First-principles data

According to r2SCAN+rVV10, the band of the rock of CH2 bonded to C and N (mixed with the rock of CH3 bonded to C; the 2nd highest in wavenumber of 3 such; one mode per cell) at the reacting site after the step O-H* + Hf(NEt2)4 → O-Hf(NEt2)3* + HNEt2 on α-cristobalite SiO2(101) surface with 4.9 single silanol groups per nm² (A_cell = 1.6 nm²) (remark: the product may have lower forms) has a share of the named motion in the band of 41 %.

According to r2SCAN+rVV10, the band of the Hf-O stretch of OH bonded to Hf (mixed with the torsion of OH bonded to Hf; one mode per cell) at the reacting site before the step O-H* + SiMe2(NMe2)2 → O-SiMe2(NMe2)* + HNMe2 on hydroxylated monoclinic HfO2(-111), with 2.3 terminal OH and 2.3 bridging OH per nm² (1.3 nm² cell) has a share of the named motion in the band of 75 %.

At the r2SCAN+rVV10 level, the band of the scissor of CH2 bonded to C and N (mixed with the antisymmetric deformation of CH3 bonded to C; 2 modes per cell) at the reacting site after the step N-H* + Hf(NEtMe)4 → N-Hf(NEtMe)3* + HNEtMe on 2×1-reconstructed (100) face of silicon with each row consisting of identically oriented NH2–Si–Si–H dimers (A_cell = 1.2 nm²) (remark: the product may have lower forms) shows a share of the named motion in the band of 65 %.

At the r2SCAN+rVV10 level, the band of the bend of CH bonded to two C and two Mo (mixed with the C-C stretch of CH bonded to two C and Mo; the highest in wavenumber of 7 such; one mode per cell) at the reacting site before the step C5H5* + H* → CpH (earlier: CpH dissociates at a bond to H) on pristine Mo(110) (A_cell = 1.1 nm²) shows a share of the named motion in the band of 66 %.

According to r2SCAN+rVV10, the band of the Ga-F stretch of F bonded to Ga and W (mixed with the Zn-O stretch of OH bonded to two Zn; one mode per cell) at the reacting site after the step O-H* + WF6 → O-WF5* + HF on amorphous InGaZnO4 with 6.9 OH per nm² (1.2 nm² cell) (remark: one small patch, and a learned potential made the glass; the product may have lower forms; less sure, as it couples to atoms that were held) has a share of the named motion in the band of 36 %.

At the r2SCAN+rVV10 level, the band of the bend of CH bonded to two C and Ru (mixed with the C-C stretch of CH bonded to two C and Ru; the highest in wavenumber of 4 such; 2 modes per cell) at the reacting site after the step N-H* + RuCp2 → N-Ru(C5H5)* + CpH on β-Si3N4(0001) with 6.0 NH2 and 6.0 NH per nm² (1.5 nm² cell) (remark: the product may have lower forms) shows a share of the named motion in the band of 56 %.

At the r2SCAN+rVV10 level, the band of the bend of OH bonded to two Al (mixed with the Si-O stretch of O bonded to two Al and Si; the 2nd highest in wavenumber of 3 such; one mode per cell) at the reacting site before the step O-SiMe3* + Al2Me6 → O-Al2Me5* + SiMe4 (earlier: SiMe3(NMe2) binds at O-H and loses NMe2 as HNMe2) on hydroxylated alpha-Al2O3 (0001) carrying 15.3 × 10¹⁴ bridging OH/cm² (A_cell = 1.4 nm²) shows a share of the named motion in the band of 50 %.

At the r2SCAN+rVV10 level, the band of the skeletal bend at CH bonded to two C and Ir (mixed with the skeletal bend at Ir bonded to two C and 9 Ir; bend of CH bonded to two C and Ir; the highest in wavenumber of 4 such; 2 modes per cell) at the reacting site after the step RuCp2 → Ru(C5H5)* + C5H5* on Ir(111) surface with a (2×2) overlayer of O in fcc hollows at 0.25 ML coverage (A_cell = 1.0 nm²) (remark: the product may have lower forms) shows a share of the named motion in the band of 56 %.

At the r2SCAN+rVV10 level, the band of the bend of CH bonded to two C and Ru (the 6th highest in wavenumber of 7 such; 3 modes per cell) at the reacting site after the step C5H5* → C5H4* + H* (earlier: Cp is adsorbed alone) on pristine Ru(0001) (A_cell = 1.0 nm²) (remark: the product may have lower forms) shows a share of the named motion in the band of 74 %.